compound	case	theory	remark	total kinetic energy of the slab atoms after 343.4 fs [eV]
a-SiO2 bearing 4.1 Si–CH3 groups per nm²	one impact of a neutral 25 eV Kr atom, normally incident, aim offset 0.1 Å from the highest Si atom, line passing H (1.7 Å above the top) at 1.28 Å and C (0.8 Å above the top) at 1.40 Å, slab 0 K, depth origin at the host's highest atom, increasing downward, negative above	r²SCAN molecular dynamics	the total energy wasn't well conserved; one trajectory, not a mean; a learned potential made the glass	8.95